Formula  Symmetry  System  Theory  Result
Co7Sn  Fm-3m  +1.6% uniaxial strain along [110]  MACE-MPA-0 (machine-learned potential)  E$_{strain}$ 1.904 meV per atom; tension-positive uniaxial stress 3.057 GPa
Co9ZnGa2  P4/mmm  at 8 GPa  PBEsol+DMFT  max. long-lived d moment (PM state) 0.731 μB; largest instantaneous d-electron local moment 1.540 μB; quasiparticle mass enhancement 2.188
WTi2Al3  Amm2  +2.4% uniaxial strain along [001]  LDA+SOC  theoretical E$_g$ 0.00 eV
Cs$_2$GeCl$_3$Br  I4mm, no. 107  at the lattice parameters of Cs$_2$SnCl$_3$Br  GGA-PBEsol  theoretical E$_g$ 1.74 eV